According to PBEsol, rhombohedral Hg2Zn5S4Se3 [R3m, no. 160] has an enthalpy of formation of -0.6 eV atom⁻¹.
At the PET-OMAD-S (machine-learned potential) level, rhombohedral NbAl5 [R-3c, no. 167] shows an enthalpy of formation of -0.2 eV atom⁻¹.